First-principles data

According to DD-PBE0 on HSE06 geometries, a Be substitutional on Si in 4H-silicon carbide (4H polytype, charge -1, spin 1/2, on the hexagonal site of Si, about Cs symmetry, nucleus: Si with 4 C at 1.86 to 1.90 Å, 1.86 Å from the atom with the most spin) has an atomic spin population (Voronoi partitioning) of 0.005 electrons.

At the DD-PBE0 on HSE06 geometries level, a Tc substitutional on Al in α-aluminum oxide in R-3c (charge 0, spin 1, about C1 symmetry, nucleus: Tc with 6 O at 2.00 to 2.06 Å, part of the defect and with the most spin) shows an atomic spin population (Voronoi partitioning) of 1.655 electrons.

At the r2SCAN on HSE06 geometries level, a defect pair of a substitutional Ga atom and a substitutional Au atom in Si (silicon) (charge +1, spin 1/2, about Cs symmetry, nucleus: Si with 3 Si at 2.34 to 2.37 Å and 1 Ga at 2.39 Å, 6.12 Å from the atom with the most spin) shows an atomic spin population (Voronoi partitioning) of 0.033 electrons.

At the PBEsol on HSE06 geometries level, a defect pair of a Ti substitutional on Hf and antisite Si on the Hf sublattice in tetragonal HfSiO4 (hafnium orthosilicate) in I4_1/amd (charge +1, spin 1/2, about C1 symmetry, nucleus: Ti with 7 O at 1.88 to 2.17 Å, part of the defect, 5.41 Å from the atom with the most spin) shows an atomic spin population (Voronoi partitioning) of -0.001 electrons.

At the HSE06 level, a vanadium substitutional on Ga in beta-gallium(III) oxide (charge +1, spin 1/2, on the Ga site with 6 O at a mean 2.00 Å, about Cs symmetry, nucleus: Ga with 4 O at 1.82 to 1.89 Å, 3.34 Å from the atom with the most spin, mean of 2 alike) shows an atomic spin population (Voronoi partitioning) of 0.000 electrons.

At the r2SCAN on HSE06 geometries level, a defect pair of a Ga substitutional on Sn and a F substitutional on O in rutile stannic oxide in P4_2/mnm (charge +1, spin 1/2, about Cs symmetry, nucleus: Sn with 6 O at 2.01 to 2.20 Å, 2.2 Å from the atom with the most spin) shows an atomic spin population (Voronoi partitioning) of -0.007 electrons.

According to HSE06, a defect pair of N in an interstitial position and a Ta substitutional on Hf in monoclinic hafnia (charge -3, spin 1/2, about C1 symmetry, nucleus: Ta with 6 O at 1.98 to 2.33 Å and 1 N at 2.10 Å, part of the defect and with the most spin) has an atomic spin population (Voronoi partitioning) of 0.660 electrons, a local s-channel spin population (PAW-sphere projection) of 0.103 electrons, a site-projected net spin of p character (PAW sphere) of 0.002 electrons, a d-projected spin magnetization within the atom's PAW sphere of 0.639 electrons and a f-electron spin density integrated over the atomic PAW sphere of 0.001 electrons.

According to PBEsol on HSE06 geometries, a defect pair of a Ta substitutional on Hf and an Al substitutional on Zr in ordered Hf0.5Zr0.5O2 in Pc (polar orthorhombic phase, Hf and Zr in alternate (001) planes, charge +1, spin 1/2, about C1 symmetry, nucleus: Zr with 7 O at 2.04 to 2.48 Å, 2.48 Å from the atom with the most spin) (remark: a lower, rearranged state exists) has an atomic spin population (Voronoi partitioning) of -0.006 electrons.

At the DD-PBE0 on HSE06 geometries level, a defect pair of a Ta substitutional on Zr and a N substitutional on O in monoclinic zirconium dioxide in P2_1/c (charge -1, spin 1/2, on the O site with 4 Zr at a mean 2.21 Å, about C1 symmetry, nucleus: Zr with 7 O at 2.05 to 2.29 Å, 3.48 Å from the atom with the most spin) shows an atomic spin population (Voronoi partitioning) of 0.009 electrons.

At the r2SCAN on HSE06 geometries level, Mn on Ga's site next to S on N's site in wurtzite GaN in P63mc (charge 0, spin 5/2, about Cs symmetry, nucleus: Mn with 3 N at 2.02 to 2.03 Å and 1 S at 2.33 Å, part of the defect and with the most spin) shows an atomic spin population (Voronoi partitioning) of 4.407 electrons.

At the HSE06 level, a Co substitutional on Ti in tetragonal STO in I4/mcm (charge -1, spin 2, about C1 symmetry, nucleus: Ti with 6 O at 1.87 to 2.06 Å, 3.88 Å from the atom with the most spin) (remark: the ground state is unsure; some of the distortion may be the host's own) shows an atomic spin population (Voronoi partitioning) of 0.012 electrons, a local s-channel spin population (PAW-sphere projection) of 0.002 electrons, a site-projected net spin of p character (PAW sphere) of 0.003 electrons and a d-projected spin magnetization within the atom's PAW sphere of 0.011 electrons.

According to HSE06, a P substitutional on Si in zircon (ZrSiO4) (charge 0, spin 1/2, about Cs symmetry, nucleus: P with 4 O at 1.52 to 1.55 Å, part of the defect, 3.69 Å from the atom with the most spin) (remark: this charge is never the stable one) has an atomic spin population (Voronoi partitioning) of 0.008 electrons, a site-projected net spin of p character (PAW sphere) of 0.004 electrons and a d-projected spin magnetization within the atom's PAW sphere of 0.003 electrons.

At the DD-PBE0 on HSE06 geometries level, Sr on La's site next to Y on La's site in hexagonal La2O3 in P-3m1 (charge 0, spin 1/2, about C1 symmetry, nucleus: La with 7 O at 2.32 to 2.79 Å, 4.77 Å from the atom with the most spin) (remark: a lower, rearranged state exists) shows an atomic spin population (Voronoi partitioning) of 0.002 electrons.

According to PBEsol on HSE06 geometries, a defect pair of a N substitutional on O and a F substitutional on O in anatase titania (charge +1, spin 1/2, about Cs symmetry, nucleus: F with 3 Ti at 2.05 to 2.26 Å, part of the defect, 2.54 Å from the atom with the most spin) (remark: this charge is never the stable one) has an atomic spin population (Voronoi partitioning) of 0.003 electrons.

According to PBEsol on HSE06 geometries, a defect pair of antisite N on the O sublattice and antisite N on the O sublattice in sinoite (disilicon dinitride oxide) (charge +1, spin 1/2, about Cs symmetry, nucleus: Si with 4 N at 1.69 to 1.84 Å, 1.84 Å from the atom with the most spin, mean of 2 alike) has an atomic spin population (Voronoi partitioning) of 0.008 electrons.

At the PBEsol on HSE06 geometries level, a defect pair of a Mg substitutional on Si and a Ga substitutional on Si in alpha-quartz silicon dioxide in P3_221 (charge 0, spin 1/2, about C1 symmetry, nucleus: Si with 4 O at 1.56 to 1.64 Å, 3.96 Å from the atom with the most spin) shows an atomic spin population (Voronoi partitioning) of 0.001 electrons.